{"compound": "periodic bulk crystal of CaO", "space_group": "Fm-3m", "system": "etch reaction CaO(s) + 2 HCl(g) + NH3(g) → CaCl2(NH3)(g) + H2O(g)", "method": "HSE06-D3(BJ)//r2SCAN+rVV10", "remark": "only r2SCAN+rVV10 has a lab check's verdict", "ΔE_overall per atom removed [eV]": -0.03}
{"compound": "molybdenum phosphide", "space_group": "P-6m2, no. 187", "system": "point defect In(P)", "method": "RPBE on r2SCAN geometries", "remark": "not checked against measurements", "heat of solution of indium (references: bulk In and bulk P) [eV]": 3.54}
{"compound": "A-lanthana", "system": "N(O)-Si(La), charge -1, spin 1/2, on the O site with 4 La at a mean 2.39 Å, about C1 symmetry, nucleus: La with 7 O at 2.40 to 2.91 Å, 3.81 Å from the atom with the most spin", "method": "HSE06", "remark": "this charge is never the stable one; the cell is far too small for this state", "∫(ρ↑ − ρ↓) dV over the atom's Voronoi cell [electrons]": 0.123, "s-projected spin magnetization within the atom's PAW sphere [electrons]": 0.001, "spin-up minus spin-down p occupation in the atom's PAW sphere [electrons]": 0.006, "d-orbital spin population in the atom's PAW sphere [electrons]": 0.046, "f-orbital spin population in the atom's PAW sphere [electrons]": 0.010}
{"compound": "magnesia", "space_group": "Fm-3m, no. 225", "system": "point defect S(O), charge +1, spin 1/2, about D2h symmetry, nucleus: Mg with 6 O at 2.07 to 2.18 Å, 4.73 Å from the atom with the most spin, mean of 4 alike", "method": "PBEsol on HSE06 geometries", "remark": "the isotropic part lacks core polarization", "isotropic hyperfine constant a(²⁵Mg) [MHz]": 0.50, "axial component b of the ²⁵Mg hyperfine tensor (A∥ = A_iso + 2b) [MHz]": -0.13}
{"compound": "wurtzite AlN", "space_group": "P63mc", "system": "C on N's site next to O on N's site, charge +1, spin 1/2, about C1 symmetry, nucleus: N with 4 Al at 1.89 to 1.91 Å, 3.0 Å from the atom with the most spin", "method": "HSE06", "isotropic ¹⁴N hfcc [MHz]": 7.39, "¹⁴N anisotropic hyperfine constant b (A∥ = a + 2b) [MHz]": 3.55, "¹⁴N nuclear quadrupole coupling constant [MHz]": 0.40, "electric field gradient asymmetry parameter": 0.27, "∫(ρ↑ − ρ↓) dV over the atom's Voronoi cell [electrons]": 0.065, "s-projected spin magnetization within the atom's PAW sphere [electrons]": 0.003}
{"compound": "Ni-site K in amorphous Ni55W45", "system": "avg. over sites", "method": "r²SCAN", "remark": "not checked against measurements; a learned potential made the glass", "substitutional energy with respect to bulk potassium and bulk nickel [eV]": 6.31}
{"compound": "Si-site In near the a-SiO2/a-InGaZnO4 interface", "system": "0.9 Å deep in the a-SiO2 layer measured from interface 2, bonded to 4 O", "method": "HSE06", "remark": "one site in one model; this method missed its lab check", "isotropic part of the 17O hyperfine tensor at the atom with the largest spin, charge state 0 [MHz]": -52.6}
{"compound": "tungsten mononitride", "space_group": "Pm-3m, no. 221", "system": "oxygen interstitial migration, O replacing N at rest, the N atom kicked out, gas reference H2O and H2 at 1 bar each, dilute, no compounds formed", "method": "r2SCAN + harmonic transition-state theory", "remark": "not checked against measurements; the lowest interstitial has a host atom off its site, which may take a high barrier to reach; in the undisturbed crystal it would dissolve less, bind to vacancies much more strongly and perhaps move faster; one hop wasn't confirmed by a DFT saddle, so a barrier may be higher; a lower path may have been missed; reaching this path from the most stable site may cost more", "common logarithm of the permeability coefficient in atoms per metre per second at 100 °C": -61.2, "common logarithm of the permeability coefficient in atoms per metre per second at 400 °C": -24.9, "common logarithm of the permeability coefficient in atoms per metre per second at 800 °C": -7.9}
{"compound": "amorphous Ga-Zn oxide (Ga:Zn = 1:5)", "system": "O atom (bonded to 4 Zn; 3.07 Å from the defect) (the higher in coupling of 2 such) at interstitial H (charge -1; as H on metal; nearest metals Zn at 1.6 Å, Zn at 1.7 Å, Zn at 2.8 Å, Zn at 3.1 Å and Zn at 3.2 Å)", "method": "r²SCAN", "remark": "such values missed their lab check; a learned potential made the glass; usually not the lowest form at this charge; includes a lasting rearrangement of the glass", "¹⁷O QCC (C_Q) [MHz]": -1.72, "quadrupolar asymmetry parameter ηQ": 0.70}
{"compound": "bare Ge(100) in the p(2×2) buckled-dimer reconstruction", "system": "C atom (in CH3O; bonded to 3 H and O) of the adsorbed product of the step MeOH → OMe* + H* (MeOH dissociates at a bond to H), adsorbed at an areal density of 0.78/nm²", "method": "PBEsol ΔSCF on r2SCAN+rVV10 geometries", "remark": "not checked against measurements; the product may have lower forms", "C 1s CLS (reference: C bonded to 3 H and O in gas-phase MeOH) [eV]": -1.97}
{"compound": "amorphous In-Ga-Zn-O (In:Ga:Zn = 5:1:6)", "system": "O atom (bonded to 3 In and 1 Ga; to 3 In without the defect; 2.64 Å from the defect) at an O vacancy holding one H (charge -1; as H on metal; the missing O was bonded to 3 In and 1 Ga; nearest metals In at 2.2 Å, In at 2.6 Å, Ga at 2.7 Å, In at 2.8 Å and In at 3.3 Å)", "method": "HSE06 on r2SCAN geometries", "remark": "such values missed their lab check; a learned potential made the glass; it may ionize in a larger cell; metals trap two of the electrons, and in HSE06 such forms are almost never as stable as charge +1", "¹⁷O QCC (C_Q) [MHz]": 2.61}
{"compound": "ordered Hf0.5Zr0.5O2", "space_group": "Pc, no. 7", "system": "Al(Zr)-Y(Hf), polar orthorhombic phase, Hf and Zr in alternate (001) planes, charge -1, spin 1/2, about C1 symmetry, nucleus: Al with 6 O at 1.92 to 2.01 Å, part of the defect, 1.92 Å from the atom with the most spin", "method": "DD-PBE0 on HSE06 geometries", "remark": "this charge is never the stable one", "e²qQ/h of ²⁷Al [MHz]": 3.29, "∫(ρ↑ − ρ↓) dV over the atom's Voronoi cell [electrons]": -0.008}
{"compound": "bare W(110) slab", "system": "C atom (bonded to 3 C, and to W of the surface) of intact adsorbed Ru(EtCp)2, adsorbed at an areal density of 0.88/nm²", "method": "RPBE ΔSCF on r2SCAN+rVV10 geometries", "remark": "its lab check passed, but had no case like this; partly dissociated, with a bond stretched by over 18%", "binding energy of the C 1s photoemission line (zero at the Fermi level, calibrated using one measured line) [eV]": 283.87}
{"compound": "monoclinic ZrO2", "space_group": "P21/c", "system": "Mg on Zr's site next to Ta on Zr's site, charge 0, spin 1/2, about C1 symmetry, nucleus: Mg with 6 O at 2.08 to 2.24 Å, part of the defect, 2.18 Å from the atom with the most spin", "method": "HSE06", "remark": "this charge is never the stable one", "∫(ρ↑ − ρ↓) dV over the atom's Voronoi cell [electrons]": -0.003, "s-projected spin magnetization within the atom's PAW sphere [electrons]": -0.001, "spin-up minus spin-down p occupation in the atom's PAW sphere [electrons]": -0.001}
{"compound": "gaseous AlBr3(NCMe)", "system": "name: (acetonitrile)tribromoaluminium", "method": "binary-encounter-Bethe (BEB) theory on G0W0 levels//ωB97X-D3(BJ)", "remark": "not checked against measurements", "electron-impact total ionization cross section (TICS) at 70 eV [Å²]": 22.4, "electron-impact total ionization cross section (TICS) at 100 eV [Å²]": 21.0, "electron-impact total ionization cross section (TICS) at 200 eV [Å²]": 15.8, "electron-impact total ionization cross section (TICS) at 500 eV [Å²]": 8.90, "electron-impact total ionization cross section (TICS) at 1000 eV [Å²]": 5.31}
{"compound": "4H-SiC:In (P63mc, [In] = 1.0×10²¹ cm⁻³, 2.08% of Si sites)", "system": "r2SCAN cell dimensions of the dopant-free crystal, periodic neutral dopants, h site 4-fold coordinated by C, local point group 3m, spin-orbit effects excluded", "method": "HSE06 on r2SCAN geometries", "remark": "not checked against measurements; another form is close in energy, and other methods may prefer it; unreliable, as the coarse k-mesh may polarize the carriers falsely; its carriers are neither clearly free nor bound", "Ec(minority spin) − Ec(majority spin) [eV]": 0.006}
{"compound": "otherwise H-covered diamond(001)-2×1", "system": "reaction C2H5* → H* + C2H4(g) (β-hydride elimination; the group's β H atom goes to the C atom that bore the alkyl) at the two atoms of one dimer (C-C2H5 and C-H), 1.01 nm² surface cell", "method": "r2SCAN+rVV10", "new H-C bond length in the product [Å]": 1.09}
{"compound": "amorphous In-Ga-Zn-O (In:Ga:Zn = 1:4:1)", "system": "O atom (bonded to 1 In, 1 Ga and 1 Zn at 1.78 to 2.09 Å), defect-free, melt-quenched sample 5", "method": "r2SCAN with semicore states", "remark": "such values missed their lab check; a learned potential made the glass", "¹⁷O QCC (C_Q) [MHz]": -4.53}
{"compound": "β-Ga2O3", "space_group": "C2/m", "system": "Ca on Ga's site next to a vacancy of O, in its lowest form at each charge", "method": "HSE06", "remark": "the supercell may bias an open shell's anisotropy; its two charges lie on unlike sites or axes; not checked against measurements", "CTL (+2/+1) referenced to the valence band edge, cell volume changed hydrostatically by -1.5% [eV]": 0.423, "CTL (+2/+1) referenced to the valence band edge, cell volume changed hydrostatically by +1.5% [eV]": 0.282, "(+2/+1) charge transition level above the VBM at -2% biaxial strain in the (001) plane [eV]": 0.414, "(+2/+1) charge transition level above the VBM at +2% biaxial strain in the (001) plane [eV]": 0.193, "(+2/+1) charge transition level above the VBM at -1% strain under uniaxial stress along [100] [eV]": 0.418, "(+2/+1) charge transition level above the VBM at +1% strain under uniaxial stress along [100] [eV]": 0.283}
{"compound": "perovskite BaTiO3 with 1 La for Ba and 1 Ga for Ti in 8 formula units", "system": "one quasi-random cell, stress-free, space group R3m, pseudocubic axes a ≤ b ≤ c, single domain at 0 K and fixed strain", "method": "LDA", "remark": "the same calculation in r2SCAN+rVV10 missed its lab check; the cell is polar, so this may be a frozen ferroelectric's response", "minimum principal static relative permittivity": 101, "intermediate principal static dielectric constant": 175, "largest eigenvalue of the static dielectric tensor": 175}
{"compound": "V_Ga near the HfO2/(0001)-oriented GaN interface", "system": "in GaN, 0.9 Å from interface 1 (GaN (0001), Ga face, against HfO2), 3 N + 1 O neighbours", "method": "HSE06", "remark": "one site in one model; the defect moves or rebonds away from this site; includes a wider rearrangement of the stack; not converged with the cell's size; this method missed its lab check", "vertical CTL from q = +4 to q = +3 with respect to the GaN VBM [eV]": 1.60, "structural relaxation energy after vertical charging, q = +4 to q = +3 [eV]": 0.81, "vertical CTL from q = +3 to q = +4 with respect to the GaN VBM [eV]": -0.01, "structural relaxation energy after vertical charging, q = +3 to q = +4 [eV]": 0.80, "ΔQ between the relaxed geometries of charge states +4 and +3 [amu^½ Å]": 2.8}
{"compound": "hfac ligand decomposition on Rh(100) (hfac* → CF3C(O)CC(CF3)O* + H*)", "system": "hfac: hexafluoroacetylacetonate", "method": "optB88-vdW//rev-vdW-DF2", "remark": "not checked against measurements", "reaction energy with each species adsorbed separately [eV]": -0.17}
{"compound": "gas-phase ion-pair formation e⁻ + MnCp(CO)(OH2) → MnCp(OH2)⁻ (as loosely held pieces) + CO⁺ + e⁻", "method": "PBE0-D3(BJ)//ωB97X-D3(BJ)", "remark": "not checked against measurements; a ground state's spin is unsure", "0 K thermochemical limit for the reaction [eV]": 14.11}
{"compound": "gaseous PdO(OH)", "system": "name: hydroxooxopalladium", "method": "binary-encounter-Bethe (BEB) theory on G0W0 levels//ωB97X-D3(BJ)", "remark": "not checked against measurements", "electron-impact total ionization cross section (TICS) at 12 eV [Å²]": 0.243, "electron-impact total ionization cross section (TICS) at 15 eV [Å²]": 1.24, "electron-impact total ionization cross section (TICS) at 20 eV [Å²]": 3.20, "electron-impact total ionization cross section (TICS) at 30 eV [Å²]": 5.92, "electron-impact total ionization cross section (TICS) at 50 eV [Å²]": 8.41, "electron-impact total ionization cross section (TICS) at 70 eV [Å²]": 9.21}